Crystal; Symmetry; Case; Method; Result
TaHf4Se10; P-1; substitutional lanthanum on the hafnium site (La_Hf) (site 1 of 2), 1 out of 8; vdW-DF-cx; N(E) within ~0.4 eV of E_F 0.242 states/eV per atom
BaSrPbGe; C2; -; r2SCAN; N(E) within ~0.4 eV of E_F 0.372 states/eV per atom
PtNi5W2; Fmmm; small pair separation; r2SCAN; "N(E) within ~0.4 eV of E_F 0.395 states/eV per atom; E(pair) − E(isolated defects) 0.287 eV"
Zn4CaGe3; P4/mmm; substitutional tin on the germanium site (Sn_Ge) (8-fold site), 1 out of 12; HSE06; N(E) within ~0.4 eV of E_F 0.147 states/eV per atom
martensitic SnCo2Nb; -; neutral tin vacancy (V_Sn) (14-fold site), 32-atom supercell; HSE06; "N(E) within ~0.4 eV of E_F 0.219 states/eV per atom; spin polarization P close to the Fermi level 51.78 %; total spin moment m_s of the cell 19.89 Bohr magnetons; largest local magnetic moment (spin contribution) 1.595 Bohr magnetons"
Al2Au2Y; I4/mmm; -; PBEsol; N(E) within ~0.4 eV of E_F 0.501 states/eV per atom
Cr3Si-type AlMo3; -; substitutional titanium on the molybdenum site (Ti_Mo), 1 out of 24; PBEsol; N(E) within ~0.4 eV of E_F 0.429 states/eV per atom
PtCoGeSi; Pmc21; substitutional gallium on the cobalt site (Ga_Co), 1 out of 8; PBEsol; N(E) within ~0.4 eV of E_F 0.300 states/eV per atom
A15 Nb3Si; Pm-3n; substitutional hafnium on the niobium site (Hf_Nb), 1 out of 24; SG4; N(E) within ~0.4 eV of E_F 1.065 states/eV per atom
TiZrHfTe6; P3m1; -; optB86b-vdW; N(E) within ~0.4 eV of E_F 0.410 states/eV per atom
RhFeNb6; Pm-3; neutral iron vacancy (V_Fe), 32-atom supercell; r2SCAN; N(E) within ~0.4 eV of E_F 0.867 states/eV per atom
Li3Co2Ti3; P-62m; -; r2SCAN; N(E) within ~0.4 eV of E_F 0.706 states/eV per atom
CuPt2Y; P4/mmm; substitutional silver on the platinum site (Ag_Pt), 1 out of 16; LDA; N(E) within ~0.4 eV of E_F 0.239 states/eV per atom
Pt2Cu5Zn; Pbam; neutral Zn vacancy, 32-atom cell; PBEsol; N(E) within ~0.4 eV of E_F 0.354 states/eV per atom
In5Pt; I4/mcm; -; HISS; N(E) within ~0.4 eV of E_F 0.204 states/eV per atom
BiSn3Cu2Au2; P3m1; neutral tin antisite on the gold site (Sn_Au) (next to 3 Bi, 2 Cu and 3 Sn), 32-atom supercell; HSE06; N(E) within ~0.4 eV of E_F 0.358 states/eV per atom
Ga2AuRh2MnTi2; P-4m2; -; PBEsol; N(E) within ~0.4 eV of E_F 0.501 states/eV per atom
mitrofanovite Pt3Te4; -; substitutional ruthenium on the platinum site (Ru_Pt) (next to 6 Te), 1 out of 12; TM; N(E) within ~0.4 eV of E_F 0.480 states/eV per atom
BiSn2Cu3; P63/mmc; -; HSE06; N(E) within ~0.4 eV of E_F 0.350 states/eV per atom
La2Ir4AsP3; P-4m2; -; r²SCAN+SOC; N(E) within ~0.4 eV of E_F 0.439 states/eV per atom
B2 RuV; Pm-3m; substitutional chromium on the vanadium site (Cr_V), 1 out of 16; PBEsol; "N(E) within ~0.4 eV of E_F 1.375 states/eV per atom; spin polarization P close to the Fermi level 6.69 %; total spin moment m_s of the cell 4.656 Bohr magnetons; largest local magnetic moment (spin contribution) 2.479 Bohr magnetons"
YIr3B2; P6/mmm; -; OFR2; N(E) within ~0.4 eV of E_F 0.328 states/eV per atom
AlAg4Mg3; R-3m; neutral silver vacancy (V_Ag) (next to 6 Ag, 1 Al and 7 Mg), 32-atom supercell; r²SCAN+D3(BJ); N(E) within ~0.4 eV of E_F 0.266 states/eV per atom
CuRh3Ti2; P-3m1; -; r²SCAN+SOC; N(E) within ~0.4 eV of E_F 0.383 states/eV per atom